Relaxed structures from a DFT study of a neutral Si atom on Ga's site in clean GaAs(110), strained by +3.0% in its plane

They can include metastable forms and reference structures, such as a clean host or a free molecule. Learned potentials proposed many of the starting structures, and made any amorphous part.

A slab (As54Ga53H12Si, net moment 1 μB), relaxed in r2SCAN+rVV10 with the first 24 atoms held:
120
Lattice="12.34 0 0 0 11.6343 0 0 0 30" pbc="T T F"
H 0 0.541 6.032
H 4.113 0.541 6.032
H 8.227 0.541 6.032
H 2.057 3.846 6
H 6.17 3.846 6
H 10.283 3.846 6
H 0 6.358 6.032
H 4.113 6.358 6.032
H 8.227 6.358 6.032
H 2.057 9.663 6
H 6.17 9.663 6
H 10.283 9.663 6
As 0 1.454 7.26
As 4.113 1.454 7.26
As 8.227 1.454 7.26
Ga 2.057 2.909 7.26
Ga 6.17 2.909 7.26
Ga 10.283 2.909 7.26
As 0 7.271 7.26
As 4.113 7.271 7.26
As 8.227 7.271 7.26
Ga 2.057 8.726 7.26
Ga 6.17 8.726 7.26
Ga 10.283 8.726 7.26
Ga 0 5.725 9.188
Ga 4.113 5.725 9.188
Ga 8.227 5.725 9.188
Ga 0 11.542 9.189
Ga 4.113 11.541 9.188
Ga 8.227 11.541 9.188
As 2.057 4.302 9.256
As 6.17 4.303 9.254
As 10.283 4.302 9.256
As 2.056 10.119 9.256
As 6.17 10.119 9.256
As 10.284 10.119 9.256
As 0 1.388 11.17
As 4.113 1.388 11.168
As 8.227 1.388 11.168
Ga 2.057 2.812 11.206
Ga 6.17 2.812 11.203
Ga 10.283 2.812 11.206
As 0 7.205 11.17
As 4.113 7.206 11.169
As 8.227 7.206 11.169
Ga 2.056 8.629 11.208
Ga 6.17 8.629 11.207
Ga 10.284 8.63 11.208
Ga 0 5.723 13.147
Ga 4.113 5.724 13.146
Ga 8.227 5.724 13.146
Ga 0 11.542 13.148
Ga 4.113 11.541 13.145
Ga 8.227 11.541 13.145
As 2.056 4.298 13.167
As 6.17 4.299 13.161
As 10.284 4.298 13.167
As 2.056 10.116 13.168
As 6.17 10.116 13.166
As 10.284 10.116 13.168
As 0 1.385 15.126
As 4.113 1.387 15.119
As 8.227 1.387 15.119
Ga 2.056 2.812 15.131
Ga 6.17 2.815 15.124
Ga 10.284 2.812 15.131
As 0 7.205 15.121
As 4.112 7.206 15.12
As 8.228 7.206 15.12
Ga 2.056 8.63 15.132
Ga 6.17 8.63 15.129
Ga 10.284 8.63 15.132
As 2.056 4.306 17.091
As 6.17 4.306 17.082
As 10.284 4.306 17.091
Ga 0 5.733 17.103
Ga 4.116 5.73 17.098
Ga 8.225 5.73 17.099
As 2.057 10.114 17.099
As 6.17 10.118 17.093
As 10.283 10.114 17.099
Ga 0 11.543 17.108
Ga 4.111 11.542 17.096
Ga 8.229 11.542 17.096
Ga 2.055 2.82 19.05
Ga 6.17 2.795 19.027
Ga 10.285 2.82 19.049
As 0 1.381 19.083
As 4.111 1.384 19.066
As 8.229 1.384 19.066
As 0 7.203 19.082
As 4.12 7.191 19.084
As 8.22 7.191 19.084
Ga 2.063 8.636 19.068
Ga 6.17 8.637 19.057
Ga 10.277 8.636 19.068
As 2.057 4.335 21.029
As 6.17 4.276 21.006
As 10.283 4.335 21.029
As 2.069 10.162 21.046
As 6.17 10.157 21.036
As 10.271 10.162 21.046
Ga 4.123 5.741 21.111
Ga 8.217 5.741 21.111
Ga 0 5.756 21.105
Ga 0 11.564 21.107
Ga 4.133 11.599 21.098
Ga 8.207 11.599 21.098
Ga 2.074 2.438 22.544
Ga 10.267 2.438 22.544
Ga 2.059 8.236 22.527
Ga 6.17 8.24 22.53
Ga 10.281 8.236 22.527
Si 6.17 2.694 22.781
As 0 1.256 23.196
As 4.208 1.336 23.154
As 8.132 1.336 23.154
As 0 7.074 23.193
As 4.117 7.068 23.192
As 8.223 7.068 23.192

A slab (As54Ga53H12Si, net moment 1 μB), relaxed in r2SCAN+rVV10 with the first 24 atoms held:
120
Lattice="12.34 0 0 0 11.6343 0 0 0 30" pbc="T T F"
H 0 0.541 6.032
H 4.113 0.541 6.032
H 8.227 0.541 6.032
H 2.057 3.846 6
H 6.17 3.846 6
H 10.283 3.846 6
H 0 6.358 6.032
H 4.113 6.358 6.032
H 8.227 6.358 6.032
H 2.057 9.663 6
H 6.17 9.663 6
H 10.283 9.663 6
As 0 1.454 7.26
As 4.113 1.454 7.26
As 8.227 1.454 7.26
Ga 2.057 2.909 7.26
Ga 6.17 2.909 7.26
Ga 10.283 2.909 7.26
As 0 7.271 7.26
As 4.113 7.271 7.26
As 8.227 7.271 7.26
Ga 2.057 8.726 7.26
Ga 6.17 8.726 7.26
Ga 10.283 8.726 7.26
Ga 0 5.725 9.188
Ga 4.113 5.724 9.188
Ga 8.226 5.725 9.188
Ga 0 11.541 9.188
Ga 4.113 11.542 9.19
Ga 8.227 11.541 9.188
As 2.057 4.302 9.256
As 6.17 4.302 9.256
As 10.283 4.302 9.255
As 2.057 10.119 9.255
As 6.17 10.119 9.255
As 10.283 10.119 9.256
As 0 1.389 11.169
As 4.113 1.389 11.174
As 8.227 1.389 11.169
Ga 2.057 2.812 11.206
Ga 6.17 2.812 11.206
Ga 10.283 2.812 11.205
As 0.001 7.205 11.169
As 4.113 7.205 11.169
As 8.226 7.205 11.169
Ga 2.057 8.63 11.205
Ga 6.17 8.63 11.205
Ga 10.283 8.629 11.206
Ga 0 5.722 13.146
Ga 4.113 5.722 13.145
Ga 8.227 5.722 13.146
Ga 8.228 11.543 13.146
Ga 12.338 11.543 13.146
As 2.057 4.296 13.166
As 6.17 4.296 13.166
As 10.283 4.298 13.164
As 2.056 10.118 13.164
As 6.171 10.118 13.164
As 10.283 10.116 13.165
Ga 4.113 11.542 13.153
As 4.113 1.389 15.134
As 8.229 1.389 15.122
As 12.338 1.389 15.122
Ga 2.053 2.813 15.131
Ga 6.173 2.813 15.131
Ga 10.283 2.82 15.133
As 0.001 7.205 15.118
As 4.113 7.206 15.117
As 8.226 7.205 15.118
Ga 2.055 8.627 15.12
Ga 6.172 8.627 15.12
Ga 10.283 8.63 15.128
As 2.061 4.303 17.09
As 6.166 4.303 17.09
As 10.283 4.321 17.088
Ga 0.005 5.74 17.103
Ga 4.113 5.728 17.092
Ga 8.221 5.74 17.103
As 2.05 10.111 17.086
As 6.177 10.111 17.086
As 10.283 10.115 17.093
Ga 4.113 11.512 17.088
Ga 8.231 11.545 17.099
Ga 12.336 11.545 17.099
Ga 2.073 8.62 19.043
Ga 6.154 8.619 19.043
As 4.113 1.36 19.083
As 8.237 1.391 19.07
As 12.33 1.391 19.07
Ga 2.034 2.821 19.062
Ga 6.193 2.82 19.062
Ga 10.283 2.837 19.051
As 0.006 7.2 19.088
As 4.113 7.178 19.079
As 8.221 7.2 19.088
Ga 10.283 8.632 19.06
As 2.057 4.316 21.04
As 6.17 4.316 21.04
As 10.283 4.325 21.039
As 2.108 10.186 21.009
As 6.118 10.186 21.009
As 10.284 10.158 21.024
Si 4.113 11.603 21.038
Ga 4.113 5.743 21.119
Ga 0 5.753 21.117
Ga 8.227 5.753 21.117
Ga 8.228 11.622 21.108
Ga 12.338 11.623 21.108
Ga 2.016 2.356 22.466
Ga 6.211 2.357 22.467
Ga 10.283 2.386 22.504
Ga 2.092 8.213 22.473
Ga 6.136 8.213 22.473
Ga 10.283 8.224 22.486
As 4.113 1.171 23.062
As 8.238 1.241 23.221
As 12.329 1.241 23.222
As 0.015 7.109 23.179
As 4.114 7.06 23.209
As 8.212 7.108 23.179

A slab (As54Ga53H12Si, net moment 1 μB), relaxed in r2SCAN+rVV10 with the first 24 atoms held:
120
Lattice="12.34 0 0 0 11.6343 0 0 0 30" pbc="T T F"
H 0 0.541 6.032
H 4.113 0.541 6.032
H 8.227 0.541 6.032
H 2.057 3.846 6
H 6.17 3.846 6
H 10.283 3.846 6
H 0 6.358 6.032
H 4.113 6.358 6.032
H 8.227 6.358 6.032
H 2.057 9.663 6
H 6.17 9.663 6
H 10.283 9.663 6
As 0 1.454 7.26
As 4.113 1.454 7.26
As 8.227 1.454 7.26
Ga 2.057 2.909 7.26
Ga 6.17 2.909 7.26
Ga 10.283 2.909 7.26
As 0 7.271 7.26
As 4.113 7.271 7.26
As 8.227 7.271 7.26
Ga 2.057 8.726 7.26
Ga 6.17 8.726 7.26
Ga 10.283 8.726 7.26
Ga 0 5.724 9.188
Ga 4.113 5.724 9.188
Ga 8.227 5.724 9.188
Ga 0 11.542 9.188
Ga 4.113 11.542 9.188
Ga 8.227 11.542 9.188
As 2.057 4.301 9.255
As 6.17 4.302 9.256
As 10.283 4.301 9.255
As 2.057 10.119 9.256
As 6.17 10.119 9.256
As 10.283 10.119 9.256
As 0 1.387 11.17
As 4.113 1.389 11.17
As 8.227 1.389 11.17
Ga 2.055 2.814 11.207
Ga 6.17 2.813 11.208
Ga 10.285 2.814 11.207
As 0 7.206 11.167
As 4.113 7.205 11.168
As 8.227 7.205 11.168
Ga 2.056 8.629 11.207
Ga 6.17 8.628 11.205
Ga 10.284 8.629 11.207
Ga 4.111 5.724 13.145
Ga 8.229 5.724 13.145
Ga 0 11.541 13.149
Ga 4.112 11.535 13.142
Ga 8.228 11.535 13.142
As 2.054 4.302 13.166
As 6.17 4.3 13.17
As 10.286 4.302 13.166
Ga 0 5.736 13.152
As 2.057 10.113 13.167
As 6.17 10.112 13.166
As 10.283 10.113 13.167
As 0 1.386 15.123
As 4.108 1.384 15.114
As 8.232 1.384 15.114
Ga 2.053 2.814 15.127
Ga 6.17 2.789 15.113
Ga 10.287 2.814 15.127
As 0 7.222 15.127
As 4.118 7.199 15.123
As 8.223 7.199 15.123
Ga 2.065 8.643 15.145
Ga 6.17 8.627 15.131
Ga 10.275 8.643 15.145
As 2.052 4.305 17.085
As 6.17 4.27 17.099
As 10.289 4.305 17.085
Ga 0 5.738 17.098
Ga 4.1 5.732 17.11
Ga 8.24 5.732 17.11
As 2.067 10.137 17.111
As 6.17 10.116 17.096
As 10.273 10.137 17.111
Ga 0 11.555 17.113
Ga 4.136 11.561 17.104
Ga 8.204 11.561 17.104
As 0 1.375 19.094
As 4.172 1.428 19.094
As 8.168 1.428 19.094
Ga 2.05 2.85 19.064
Si 6.17 2.843 19.053
Ga 10.29 2.85 19.064
As 0 7.191 19.073
As 4.116 7.2 19.074
As 8.224 7.201 19.074
Ga 2.052 8.633 19.065
Ga 6.17 8.646 19.07
Ga 10.288 8.633 19.065
As 6.17 4.227 20.995
As 2.081 10.16 21.023
As 10.26 10.16 21.023
As 2.055 4.314 21.053
As 10.285 4.314 21.053
Ga 0 5.74 21.103
Ga 4.127 5.71 21.064
Ga 8.213 5.71 21.064
As 6.17 10.162 21.052
Ga 0 11.547 21.127
Ga 4.145 11.62 21.179
Ga 8.196 11.62 21.179
Ga 2.066 8.216 22.488
Ga 6.17 8.211 22.51
Ga 10.274 8.216 22.488
Ga 2.064 2.386 22.562
Ga 10.276 2.386 22.562
Ga 6.17 2.618 22.907
As 0 1.241 23.206
As 4.106 1.264 23.248
As 8.234 1.264 23.248
As 4.124 7.027 23.152
As 8.217 7.027 23.152
As 0 7.075 23.177

A slab (As54Ga53H12Si, net moment 1 μB), relaxed in r2SCAN+rVV10 with the first 24 atoms held:
120
Lattice="12.34 0 0 0 11.6343 0 0 0 30" pbc="T T F"
H 0 0.541 6.032
H 4.113 0.541 6.032
H 8.227 0.541 6.032
H 2.057 3.846 6
H 6.17 3.846 6
H 10.283 3.846 6
H 0 6.358 6.032
H 4.113 6.358 6.032
H 8.227 6.358 6.032
H 2.057 9.663 6
H 6.17 9.663 6
H 10.283 9.663 6
As 0 1.454 7.26
As 4.113 1.454 7.26
As 8.227 1.454 7.26
Ga 2.057 2.909 7.26
Ga 6.17 2.909 7.26
Ga 10.283 2.909 7.26
As 0 7.271 7.26
As 4.113 7.271 7.26
As 8.227 7.271 7.26
Ga 2.057 8.726 7.26
Ga 6.17 8.726 7.26
Ga 10.283 8.726 7.26
Ga 0 5.724 9.188
Ga 4.114 5.724 9.188
Ga 8.226 5.724 9.188
Ga 0 11.541 9.187
Ga 4.113 11.542 9.189
Ga 8.227 11.542 9.189
As 2.057 4.302 9.254
As 6.17 4.301 9.259
As 10.283 4.302 9.254
As 2.057 10.119 9.256
As 6.17 10.119 9.256
As 10.283 10.119 9.256
As 0 1.387 11.168
As 4.113 1.389 11.17
As 8.227 1.389 11.17
Ga 2.055 2.813 11.204
Ga 6.17 2.812 11.213
Ga 10.285 2.813 11.204
As 0 7.206 11.168
As 4.114 7.205 11.168
As 8.226 7.205 11.168
Ga 2.057 8.629 11.206
Ga 6.17 8.628 11.205
Ga 10.283 8.629 11.206
Ga 4.112 5.723 13.144
Ga 8.228 5.723 13.144
Ga 0 11.54 13.145
Ga 4.113 11.536 13.143
Ga 8.227 11.536 13.143
As 2.055 4.301 13.162
As 6.17 4.299 13.178
As 10.285 4.301 13.162
Ga 0 5.733 13.15
As 2.058 10.113 13.166
As 6.17 10.112 13.165
As 10.282 10.113 13.166
As 0 1.387 15.116
As 4.11 1.385 15.117
As 8.23 1.385 15.117
Ga 2.053 2.813 15.122
Ga 6.17 2.792 15.127
Ga 10.287 2.813 15.122
As 0 7.219 15.124
As 4.117 7.197 15.121
As 8.223 7.197 15.121
Ga 2.064 8.64 15.139
Ga 6.17 8.624 15.127
Ga 10.276 8.64 15.139
As 2.05 4.304 17.078
As 6.17 4.268 17.118
As 10.29 4.304 17.078
Ga 0 5.74 17.097
Ga 4.099 5.727 17.103
Ga 8.241 5.727 17.103
As 2.065 10.134 17.103
As 6.17 10.109 17.093
As 10.275 10.134 17.103
Ga 0 11.55 17.098
Ga 4.135 11.552 17.098
Ga 8.205 11.552 17.098
Ga 2.05 2.835 19.049
Ga 10.29 2.835 19.049
As 0 1.363 19.083
As 4.165 1.402 19.099
As 8.176 1.402 19.099
Si 6.17 2.795 19.056
As 0 7.189 19.078
As 4.11 7.196 19.064
As 8.23 7.196 19.064
Ga 2.052 8.627 19.055
Ga 6.17 8.628 19.063
Ga 10.289 8.627 19.055
As 6.17 4.247 20.956
As 2.051 4.303 21.033
As 10.289 4.303 21.033
As 2.068 10.128 21.027
As 6.17 10.131 21.047
As 10.272 10.128 21.027
Ga 0 5.737 21.106
Ga 4.104 5.723 21.059
Ga 8.236 5.723 21.059
Ga 0 11.542 21.115
Ga 4.129 11.573 21.164
Ga 8.211 11.573 21.164
Ga 6.17 2.251 22.395
Ga 2.057 2.369 22.517
Ga 10.284 2.369 22.517
Ga 2.062 8.172 22.48
Ga 6.17 8.169 22.491
Ga 10.278 8.172 22.48
As 0 1.226 23.195
As 4.103 1.248 23.24
As 8.237 1.249 23.24
As 0 7.045 23.194
As 4.123 7.005 23.162
As 8.218 7.005 23.162

A slab (As54Ga53H12Si, net moment 1 μB), relaxed in r2SCAN+rVV10 with the first 24 atoms held:
120
Lattice="12.34 0 0 0 11.6343 0 0 0 30" pbc="T T F"
H 0 0.541 6.032
H 4.113 0.541 6.032
H 8.227 0.541 6.032
H 2.057 3.846 6
H 6.17 3.846 6
H 10.283 3.846 6
H 0 6.358 6.032
H 4.113 6.358 6.032
H 8.227 6.358 6.032
H 2.057 9.663 6
H 6.17 9.663 6
H 10.283 9.663 6
As 0 1.454 7.26
As 4.113 1.454 7.26
As 8.227 1.454 7.26
Ga 2.057 2.909 7.26
Ga 6.17 2.909 7.26
Ga 10.283 2.909 7.26
As 0 7.271 7.26
As 4.113 7.271 7.26
As 8.227 7.271 7.26
Ga 2.057 8.726 7.26
Ga 6.17 8.726 7.26
Ga 10.283 8.726 7.26
Ga 0 5.724 9.188
Ga 4.113 5.723 9.187
Ga 8.226 5.724 9.188
Ga 4.113 11.543 9.195
Ga 8.229 11.542 9.188
Ga 12.338 11.542 9.188
As 2.057 4.3 9.256
As 6.169 4.3 9.256
As 10.283 4.303 9.254
As 2.056 10.121 9.254
As 6.17 10.121 9.254
As 10.283 10.117 9.255
As 4.113 1.39 11.186
As 8.23 1.392 11.167
As 12.337 1.392 11.167
Ga 2.054 2.812 11.208
Ga 6.173 2.812 11.208
Ga 10.283 2.824 11.211
As 0.002 7.202 11.169
As 4.113 7.202 11.169
As 8.224 7.202 11.169
Ga 2.056 8.625 11.198
Ga 6.17 8.625 11.198
Ga 10.283 8.626 11.205
Ga 4.113 5.72 13.147
Ga 4.113 11.51 13.143
Ga 8.232 11.543 13.14
Ga 12.334 11.543 13.14
As 2.063 4.289 13.172
As 6.164 4.289 13.172
As 10.283 4.316 13.169
Ga 0.009 5.735 13.159
Ga 8.217 5.735 13.159
As 2.05 10.112 13.156
As 6.176 10.112 13.156
As 10.283 10.113 13.161
As 8.238 1.391 15.11
As 12.328 1.391 15.11
Ga 2.031 2.815 15.148
Ga 6.195 2.815 15.148
Ga 10.283 2.833 15.13
As 0.01 7.223 15.133
As 4.113 7.192 15.125
As 8.215 7.223 15.133
Ga 2.081 8.637 15.12
Ga 6.144 8.637 15.12
Ga 10.283 8.638 15.132
As 4.113 1.358 15.151
As 2.052 4.3 17.094
As 6.174 4.3 17.094
As 10.283 4.304 17.094
Ga 4.113 5.719 17.114
Ga 8.23 5.733 17.107
Ga 12.336 5.733 17.107
As 10.283 10.119 17.089
As 2.109 10.159 17.091
As 6.117 10.16 17.091
Si 4.113 11.562 17.083
Ga 8.235 11.58 17.101
Ga 12.331 11.58 17.101
As 4.113 1.319 19.031
Ga 2.031 2.791 19.041
Ga 6.195 2.79 19.041
As 8.237 1.359 19.093
As 12.328 1.359 19.093
Ga 10.283 2.808 19.06
As 0.004 7.201 19.072
As 4.112 7.17 19.092
As 8.221 7.201 19.071
Ga 2.077 8.611 19.071
Ga 6.148 8.611 19.07
Ga 10.283 8.625 19.059
As 2.061 4.298 21.011
As 6.164 4.298 21.011
As 10.283 4.311 21.021
As 2.047 10.092 21.038
As 6.179 10.093 21.039
As 10.283 10.105 21.04
Ga 0.003 5.745 21.104
Ga 4.112 5.734 21.13
Ga 8.222 5.744 21.103
Ga 4.112 11.482 21.095
Ga 8.229 11.533 21.125
Ga 12.336 11.533 21.125
Ga 2.045 2.349 22.466
Ga 6.18 2.348 22.464
Ga 10.282 2.355 22.476
Ga 2.057 8.142 22.501
Ga 6.169 8.143 22.503
Ga 10.283 8.154 22.505
As 4.112 1.214 23.13
As 8.227 1.224 23.198
As 12.338 1.224 23.197
As 0 7.022 23.204
As 4.113 7.026 23.219
As 8.226 7.022 23.204

A slab (As54Ga53H12Si, net moment 1 μB), relaxed in r2SCAN+rVV10 with the first 24 atoms held:
120
Lattice="12.34 0 0 0 11.6343 0 0 0 30" pbc="T T F"
H 0 0.541 6.032
H 4.113 0.541 6.032
H 8.227 0.541 6.032
H 2.057 3.846 6
H 6.17 3.846 6
H 10.283 3.846 6
H 0 6.358 6.032
H 4.113 6.358 6.032
H 8.227 6.358 6.032
H 2.057 9.663 6
H 6.17 9.663 6
H 10.283 9.663 6
As 0 1.454 7.26
As 4.113 1.454 7.26
As 8.227 1.454 7.26
Ga 2.057 2.909 7.26
Ga 6.17 2.909 7.26
Ga 10.283 2.909 7.26
As 0 7.271 7.26
As 4.113 7.271 7.26
As 8.227 7.271 7.26
Ga 2.057 8.726 7.26
Ga 6.17 8.726 7.26
Ga 10.283 8.726 7.26
Ga 0.003 5.723 9.186
Ga 4.113 5.719 9.185
Ga 8.224 5.723 9.186
Ga 4.113 11.529 9.188
Ga 8.23 11.538 9.185
Ga 12.337 11.538 9.185
As 2.059 4.298 9.254
As 6.168 4.298 9.254
As 10.283 4.302 9.258
As 2.055 10.115 9.259
As 6.172 10.115 9.258
As 10.283 10.113 9.256
As 4.113 1.387 11.189
As 8.232 1.375 11.168
As 12.335 1.375 11.168
Ga 2.036 2.81 11.204
Ga 6.191 2.811 11.204
Ga 10.283 2.805 11.201
As 0.005 7.203 11.173
As 4.113 7.191 11.173
As 8.221 7.203 11.173
Ga 2.066 8.624 11.207
Ga 6.16 8.624 11.207
Ga 10.283 8.618 11.203
Ga 4.113 5.699 13.146
Ga 8.233 5.707 13.143
Ga 12.333 5.707 13.143
Si 4.113 11.502 13.097
Ga 8.242 11.523 13.143
Ga 12.324 11.523 13.143
As 2.051 4.281 13.161
As 6.175 4.281 13.161
As 10.283 4.275 13.167
As 2.066 10.113 13.187
As 6.16 10.114 13.187
As 10.283 10.087 13.165
As 4.113 1.306 15.049
As 8.236 1.346 15.124
As 12.33 1.346 15.123
Ga 2.038 2.763 15.095
Ga 6.188 2.763 15.095
Ga 10.283 2.783 15.13
As 4.113 7.159 15.127
As 8.23 7.168 15.121
As 12.335 7.167 15.121
Ga 2.056 8.578 15.139
Ga 6.169 8.579 15.139
Ga 10.283 8.594 15.127
As 2.065 4.234 17.071
As 6.161 4.234 17.071
As 10.283 4.245 17.099
Ga -0.001 5.663 17.085
Ga 4.113 5.666 17.098
Ga 8.226 5.663 17.085
As 2.049 10.062 17.093
As 6.176 10.062 17.093
As 10.283 10.069 17.091
Ga 4.113 11.46 17.068
Ga 8.228 11.496 17.104
Ga 12.338 11.496 17.104
As 4.113 1.314 19.033
Ga 2.057 2.75 19.035
Ga 6.168 2.75 19.035
Ga 2.054 8.561 19.049
Ga 6.172 8.561 19.049
Ga 10.283 8.568 19.045
As 0.002 1.315 19.083
As 8.223 1.315 19.083
Ga 10.283 2.743 19.051
As 0 7.129 19.065
As 4.113 7.13 19.073
As 8.226 7.129 19.065
As 2.056 4.26 21.013
As 6.17 4.26 21.013
As 10.283 4.254 21.026
As 2.057 10.068 21.025
As 6.169 10.068 21.025
As 10.283 10.08 21.025
Ga 4.113 5.678 21.099
Ga 8.229 5.678 21.091
Ga 12.337 5.678 21.091
Ga 0.004 11.496 21.105
Ga 4.113 11.49 21.066
Ga 8.221 11.496 21.105
Ga 2.053 2.342 22.507
Ga 6.172 2.342 22.507
Ga 10.283 2.336 22.515
Ga 2.059 8.15 22.517
Ga 6.166 8.15 22.517
Ga 10.283 8.16 22.517
As 0.002 1.184 23.189
As 4.113 1.177 23.151
As 8.223 1.184 23.189
As 4.113 6.988 23.192
As 8.227 6.994 23.18
As 12.338 6.994 23.18
